DFT results

monoclinic Zr4Te5S3 (Cm) by HSE06+D3(BJ) (remark: doubtful: it includes the strain energy of another functional's geometry) => energy relative to the composition-weighted average of ZrTe2 and ZrS2 in their P63mc forms 18.70 meV/atom